ScTi2Sb (Cmcm, orthorhombic) was studied in PET-MAD-S 1.6 (machine-learned potential), where its minimum optical phonon frequency ω_min at the Γ point (imaginary modes negative) equals 76.94 cm-1.
SrMgPt2Si2 (P-3m1) was studied in DFT (PBEsol), where its minimum optical phonon frequency ω_min at the Γ point (imaginary modes negative) equals 72.56 cm-1.
Within DFT (PBEsol), LaNiGeN (P4/nmm, tetragonal) is found to have a minimum optical phonon frequency ω_min at the Γ point (imaginary modes negative) of 99.01 cm-1.
Within DFT (PBEsol), CaMg2Cu4 (I4/mmm, tetragonal) is found to have a minimum optical phonon frequency ω_min at the Γ point (imaginary modes negative) of -39.46 cm-1.